Computed values

Crystal & Space group & Case & Method & Result \\
\hline
Ta2VRu3 & P63/mmc & on the lattice of Ta2VFe3 & r²SCAN & avg. NN distance rNN 2.545 Å; mean bond length between the Ru site and its 12 nearest neighbours 2.658 Å \\
K5PdAgO2 & P4/mmm & +2% uniaxial strain along [001], other dimensions held & HSE06 & avg. NN distance rNN 2.599 Å; shortest O–neighbor distance in the first coordination shell 2.078 Å; longest O bond length in the first coordination shell 2.078 Å \\
antiperovskite Sr3SnO & - & (001) in-plane biaxial strain of -3%, no out-of-plane cell relaxation & r²SCAN & avg. NN distance rNN 2.722 Å; shortest Sn–neighbor distance in the first coordination shell 3.534 Å; longest Sn bond length in the first coordination shell 3.589 Å \\
Zr5Te4 & I4/m & +3% uniaxial strain along [100], other dimensions held & r²SCAN & avg. NN distance rNN 2.962 Å; shortest Te–neighbor distance in the first coordination shell 2.943 Å; longest Te bond length in the first coordination shell 3.112 Å \\
CdNbF6 & Fm-3m, No. 225 & in the unit cell of PbNbF6 & r²SCAN & avg. NN distance rNN 1.999 Å; mean bond length between the Cd site and its 6 nearest neighbours 2.507 Å \\
Co5PtCu & I4mm & +0.75% shear strain between [110] and [001] & PBEsol & avg. NN distance rNN 2.446 Å; shortest Pt–neighbor distance in the first coordination shell 2.577 Å; longest Pt bond length in the first coordination shell 2.659 Å \\
IrCu11 & P-62m, No. 189 & in the unit cell of IrCo11 & r²SCAN & avg. NN distance rNN 2.467 Å; mean bond length between the Cu site and its 12 nearest neighbours 2.496 Å \\
β1-Ni3Si & - & under +3.6% shear between [110] and [001] & r²SCAN & avg. NN distance rNN 2.419 Å; shortest Si–neighbor distance in the first coordination shell 2.419 Å; longest Si bond length in the first coordination shell 2.481 Å \\
C8H5ClN4 & P-1, No. 2 & (001) in-plane biaxial strain of +1%, no out-of-plane cell relaxation & r2SCAN+D3(BJ) & avg. NN distance rNN 1.219 Å; shortest C–neighbor distance in the first coordination shell 1.081 Å; longest C bond length in the first coordination shell 1.472 Å \\
In2AlAs2Sb & P-3m1, No. 164 & (0001) in-plane biaxial strain of -1.5%, no out-of-plane cell relaxation & r²SCAN & avg. NN distance rNN 2.763 Å; shortest Al–neighbor distance in the first coordination shell 2.651 Å; longest Al bond length in the first coordination shell 2.651 Å \\
CuAuSn & I4/mmm, No. 139 & (001) in-plane biaxial strain of +3%, no out-of-plane cell relaxation & r²SCAN & avg. NN distance rNN 2.721 Å; shortest Cu–neighbor distance in the first coordination shell 2.682 Å; longest Cu bond length in the first coordination shell 3.001 Å \\
Mg2Al2Se5 & P-3m1, No. 164 & under +4.5% shear between [1-100] and [0001] & HSE06+D3 & avg. NN distance rNN 2.449 Å; shortest Al–neighbor distance in the first coordination shell 2.280 Å; longest Al bond length in the first coordination shell 2.464 Å \\